| crystal | symmetry | system | functional | remark | result |
|---|---|---|---|---|---|
| β-trisilicon tetranitride | P6_3/m, #176 | Si-site Al complexed with Si-site C, charge 0, spin 1/2, about C1 symmetry, nucleus: Si with 4 N at 1.72 to 1.74 Å, 1.72 Å from the atom with the most spin, the higher in isotropic coupling's size of 2 such | HSE06 | the isotropic part lacks core polarization | ²⁹Si isotropic hyperfine coupling constant 31.2 MHz; silicon-29 dipolar hyperfine coupling constant (A∥ − A_iso)/2 0.62 MHz |
| clean TiN(100) surface | - | reaction Zr(NMe2)4 → C8H23N4Zr* + H* (by C-H scission, on the surface's metal atoms; Zr(NMe2)4 = tetrakis(dimethylamido)zirconium) at a full inhibitor layer of aniline (bound by aniline → C6H6N* + ½ H2; 4.5 per nm²), 1.78 nm² of surface per supercell | r2SCAN+rVV10 | an unconfirmed saddle | TS bond length of the reacting C–H pair 1.86 Å; TS bond length of the reacting H–Ti pair 1.89 Å; TS bond length of the reacting C–Ti pair 3.62 Å |
| GaAs (F-43m) with Zn on 3.7% of the Ga sites (8.1×10²⁰ cm⁻³) | - | periodic array of neutral dopants, at the undoped r2SCAN lattice, no spin-orbit coupling | r2SCAN | not checked against measurements | valence band maximum minus Fermi energy for the pristine crystal with an equal number of holes in the rigid-band picture 0.251 eV; electronic density of states at EF from the undoped band structure, held rigid with the same number of valence band holes 5.1e+21 per eV per cm³ |
| Ru/o-Hf0.5Zr0.5O2/Ru stack in short circuit ((111)-oriented Pca2_1 film, (0001)-oriented metal) | - | 6 cation planes thick, ordered alloy, hcp Ru strained to fit the film, abrupt single-domain model, polarization counted from cubic fluorite, with 1/4 O added for each outermost cation at its top interface, at the bottom electrode | TASK on r2SCAN+rVV10 geometries | the same calculation in r2SCAN+rVV10 missed its lab check; includes any change in the interface's bonding | ΔΦB for electrons (P away from electrode − P toward electrode) -0.22 eV |
| one Ti atom on free-standing graphene with a single C vacancy, at 4% biaxial tension | - | - | RPBE on r2SCAN+rVV10 geometries | the same calculation in r2SCAN+rVV10 missed its lab check | −ΔE_ads at the most stable site, relative to the free atom 8.43 eV; energy at the most stable site relative to an adatom on the pristine sheet -6.84 eV |
| amorphous InGaZnO4 | - | In atom (bonded to 6 O; 3.15 Å from the defect) at interstitial H (charge +1; as a hydroxyl; nearest metals Ga at 2.5 Å, In at 2.7 Å, In at 2.8 Å, Ga at 3.1 Å and In at 3.1 Å) | r2SCAN | not checked against measurements; a learned potential made the glass; without the cell's charged background, about 0.2 eV higher per unit of positive charge; with the core hole its sign may differ | initial-state ΔBE(In 1s) vs. the In mean in the defect-free film 0.22 eV; In 1s binding energy shift in the initial-state approximation, relative to the same atom without the defect -0.01 eV |
| vapor-phase elimination of atomic F from AgF2 to give AgF | - | - | ωB97M-V//ωB97X-D3(BJ) | not checked against measurements | BDE at 0 K 1.92 eV |
| VSi2 | P6222 | F on Si's site | LAK + defect scattering theory | not checked against measurements; only the initial slope, as a whole at.% may add far less; another form has nearly the same energy | direction-averaged residual resistivity per atomic percent in the dilute limit 71.0 μΩ cm per at.% |
| the reaction CoH(PF3)4(g) + 2 SiHCl3(g) → CoSi(s) + SiCl4(g) + 4 PF3(g) + 1/2 H2(g) + 2 HCl(g) | - | - | RPBE//rev-vdW-DF2 | this method missed its lab check, putting depositions too far uphill | ΔE_rxn (electronic) 1.86 eV; ΔrG at 200 °C, pi = 1 bar for every gas -1.58 eV; ΔrG at 300 °C, pi = 1 bar for every gas -2.23 eV; ΔrG at 400 °C, pi = 1 bar for every gas -2.86 eV |
| gaseous GeEtCl2 | - | name: dichloro(ethyl)germanium | ωB97M-V//ωB97X-D3(BJ) | not checked against measurements | vertical ionization potential 8.58 eV; IE_ad 7.52 eV; vertical electron affinity (VEA) 1.99 eV; EA_ad 2.88 eV; VDE of the anion 3.41 eV |
| hydroxylated m-ZrO2(-111) slab with 4.5 bridge-bonded OH per nm² of surface | - | surface Zr atom (bonded to 6 O, and to O of the adsorbate; 1.6 Å below the adsorbate-free surface's top heavy atom) beside the adsorbed product of the step O-Hf(C5H5)(NMe2)2* + H2O → O-Hf(C5H5)(NMe2)(OH)* + HNMe2 (earlier: HfCp(NMe2)3 binds at O-H and loses NMe2 as HNMe2), adsorbed at a surface density of 0.75 × 10¹⁴ per cm² | PBEsol ΔSCF on r2SCAN+rVV10 geometries | its lab check passed, but had no case like this; the product may have lower forms; less sure for a transition metal in a compound | Zr 3d5/2 binding energy shift relative to the substrate peak 0.02 eV |
| wurtzite Al0.67Sc0.33N co-doped with Mg (8.33% of cation sites) and Si (8.33% of cation sites) | - | cell and ions relaxed to zero stress, one Al24Sc16Si4Mg4N48 SQS cell, single ferroelectric domain | r2SCAN+rVV10 | not checked against measurements | piezoelectric modulus e33 2.62 C m⁻²; piezoelectric modulus e31 -0.72 C m⁻²; piezoelectric modulus e15 -0.25 C m⁻²; thin-film piezoelectric stress constant e31,f (clamped) -2.52 C m⁻² |
| amorphous In2O3 | - | O atom (bonded to 4 In; 3.31 Å from the defect) at interstitial H (charge -1; as a hydroxyl; nearest metals In at 2.3 Å, In at 2.6 Å, In at 2.7 Å, In at 2.8 Å and In at 3.0 Å) | r2SCAN | not checked against measurements; a learned potential made the glass; it may ionize in a larger cell; metals trap two of the electrons, and in HSE06 such forms are almost never as stable as charge +1; includes a lasting rearrangement of the glass; without the cell's charged background, about 0.2 eV higher per unit of positive charge; with the core hole its sign may differ | initial-state ΔBE(O 1s) vs. the O mean in the defect-free film 0.27 eV; O 1s binding energy shift in the initial-state approximation, relative to the same atom without the defect 0.12 eV |
| fluorinated wurtzite ZnO(10-10) with 11.9 F/nm² | - | reaction Zn(py)* + pyridine(g) → Zn(py)2* (py = pyridine) at a top Zn atom (originally bonded to 4 F and 1 O), periodic surface cell, 1.34 nm² in area | ωB97M-V//r2SCAN+rVV10 | not checked against measurements; a state may be metastable; the surface is metastable, as it has a lower form | reaction energy of the ligand's uptake -1.56 eV |
| amorphous WO3, OH coverage 4.1 nm⁻² (native WOx model) | - | reaction O-H* + Si(nPr)(OMe)3 → O-Si(nPr)(OMe)2* + MeOH (Si(nPr)(OMe)3 = trimethoxy(propyl)silane), 1.46 nm² of surface per supercell | rev-vdW-DF2//r2SCAN+rVV10 | not checked against measurements; one patch of a glass that a learned potential made | reaction energy to the adsorbed products, relative to the separated reactants -1.56 eV; reaction energy between isolated reactants and isolated products -0.71 eV; overall reaction energy, separated reactants to separated products (annealed surface) -0.86 eV; E_des of the gaseous product 0.85 eV |
| a 6-atom W cluster on Si(111), with one CH3 on each top Si atom | - | lowest form found, unreacted with the surface | HSE06+D3(BJ)//r2SCAN+rVV10 | the same calculation in r2SCAN+rVV10 missed its lab check; rests on an intact structure that is metastable against reacting with the surface; the program warned about an electronic state | Eb/n relative to isolated adatoms (positive = attractive) 3.87 eV; dissociation energy into adsorbed 4-atom and 2-atom clusters 7.92 eV |